Calculations on cubic PuAl$_{3}$ with PBEsol yield a lattice parameter along the a axis of 4.207 Å, a mass density of 7.246 g/cc and an average nearest-neighbor distance of 2.975 Å. As measured, PuAl3 (Pm-3m) has a = 4.262 Å (Cu3Au type) and a density of 6.862 g/cm³ (cubic, form stable above 1483 K, X-ray density).

Calculations on In2Al5P4As3 in R3m with PET-MAD-S 1.6 (machine-learned potential) yield a G$_{H}$ of 37.62 GPa, an aggregate Young's modulus Y (VRH) of 95.73 GPa, a second-order elastic constant C$_{11}$ of 125.8 GPa, a second-order elastic constant C$_{12}$ of 44.86 GPa, a second-order elastic constant C$_{13}$ of 36.74 GPa and a second-order elastic constant C$_{33}$ of 143.1 GPa.

With MACE-MPA-0 (machine-learned potential), we obtain for orthorhombic WMoC in Pca2$_{1}$ (-1.6% strain applied along the [001] axis) a volume per atom of 13 Å3/atom.

Calculations on rhombohedral ordered Mg$_{0.5}$Zn$_{0.5}$Al$_{2}$Se$_{4}$ in R3m with SOGGA yield a harmonic mean of the directional hole effective masses of 0.869 mₑ.

With optB88-vdW, we obtain for Mg2C in Fm-3m (-2.25% biaxial strain in the (001) plane) a m$_{e}$* of 0.26 mₑ.

Calculations on rhombohedral Ni$_{3}$ZnO$_{7}$ in R$\bar{3}$ (+2% (0001) biaxial strain) with HSE06 yield a lattice parameter along the a axis of 7.492 Å, a c-axis lattice parameter of 14.04 Å, a mass density of 5.162 g/cc, an average nearest-neighbor distance of 1.856 Å, a shortest bond length from Zn to its first coordination sphere of 1.960 Å and a d$_{max}$ from Zn to its first coordination shell of 2.002 Å.

With LDA, we obtain for monoclinic Si$_{2}$H$_{2}$Cl$_{4}$ in P2$_{1}$/c (+1.5% strain applied along the [001] axis) (remark: doubtful) a harmonic mean of the directional hole effective masses of 6.927 mₑ.

With PBEsol, we obtain for trigonal ordered Ba$_{0.5}$Ca$_{0.5}$RuO$_{3}$ in P3m1 a volume per atom of 14 Å3/atom.

Calculations on monoclinic C$_{6}$Cl$_{2}$N$_{2}$S$_{4}$ in P2$_{1}$/c (at 2 gigapascals) with rVV10 (remark: doubtful) yield a harmonic mean of the directional hole effective masses of 1.698 mₑ.

With r²SCAN+rVV10, we obtain for hexagonal Re$_{3}$Se$_{2}$Te$_{4}$ in P$\bar{6}$m2 a mass density of 9.100 g/cc, an average nearest-neighbor distance of 2.636 Å, a lattice parameter along the a axis of 3.535 Å, a c-axis lattice parameter of 20.69 Å and an average nearest-neighbor distance at the 6-coordinate Re site of 2.637 Å.

With AM05, we obtain for tetragonal ordered SrSn$_{0.5}$Ge$_{0.5}$P$_{2}$ in I$\bar{4}$ a m$_{e}$* of 0.50 mₑ.

Calculations on cubic LaPd$_{4}$Ag in F$\bar{4}$3m with PBEsol yield a ν$_{H}$ of 0.342, a longitudinal sound speed in the polycrystalline material of 4.411 km s⁻¹, an aggregate shear-wave velocity V$_{S}$ of 2.160 km s⁻¹ and a Debye temperature from elastic constants of 276.5 K.

With r²SCAN, we obtain for trigonal MoCr$_{3}$Al$_{2}$C$_{2}$ in P3m1 (-0.5% (10$\bar{1}$0) biaxial strain) a volume per atom of 11 Å3/atom.

Calculations on monoclinic Pb$_{2}$CdSnSe$_{2}$S$_{2}$ in Pm (-0.8% (100) biaxial strain) with r²SCAN yield a lattice parameter along the a axis of 7.337 Å, a cell length b of 4.151 Å, a c-axis lattice parameter of 20.20 Å, a mass density of 7.024 g/cc, an average nearest-neighbor distance of 2.869 Å and a shortest bond length from Pb to its first coordination sphere of 2.908 Å.

With HSE06, we obtain for rhombohedral Al$_{7}$As$_{4}$Sb$_{3}$ in R3 (uniaxially strained by +2.4% along [0001], zero transverse strain) an average nearest-neighbor distance of 2.524 Å, a shortest bond length from Sb to its first coordination sphere of 2.650 Å and a d$_{max}$ from Sb to its first coordination shell of 2.689 Å.

Calculations on monoclinic Co$_{5}$Ni$_{7}$ in C2/m with r²SCAN yield a density of states within about 0.4 eV of the Fermi energy of 0.945 states/eV per atom, a near-E$_{F}$ spin polarization of -71.31 % and a maximum spin magnetic moment on a single atom of 1.941 μB.

Calculations on tetragonal MnIrCoAl in P4/nmm (+2.4% strain applied along the [001] axis) with rVV10 yield a total magnetic moment per atom of 1.1 μ_B/atom.

With r²SCAN, we obtain for TiRh in P4/mmm a density of states within about 0.2 eV of the Fermi energy of 1.188 states/eV per atom and an average v$_{F}$ of 3.759 10⁵ m/s.

With WC, we obtain for cubic HfNbF$_{6}$ in Fm$\bar{3}$m (remark: doubtful: a missing or small moment may come from starting with too little spin, or none) a formation enthalpy of -3.1 eV per atom.

Calculations on rhombohedral ordered Hg$_{0.25}$Cd$_{0.75}$S$_{0.75}$Te$_{0.25}$ in R3m with mTASK yield a m$_{e}$* of 0.14 mₑ.

Calculations on BaSr2Ti3O9 in P4/mmm with HSE06 yield a calculated minimum direct band gap of 3.547 eV.

Calculations on monoclinic ordered Cu$_{2}$Hf$_{0.5}$Zr$_{0.5}$Se$_{3}$ in Pm (-1.6% strain applied along the [010] axis) with PET-OMAD-S+D3(BJ) (machine-learned potential) yield an E$_{strain}$ of 1.684 meV atom⁻¹ and an applied uniaxial stress (σ > 0 for tension) of -1.737 GPa.

With PET-OMat-S (machine-learned potential), we obtain for Zr3Si3N8 in R3 a volume per atom of 12 Å3/atom.

With MACE-MPA-0 (machine-learned potential), we obtain for orthorhombic Ta$_{2}$RuPt in Cmmm (+1.6% strain applied along the [001] axis) (remark: doubtful) a volume per atom of 16 Å3/atom.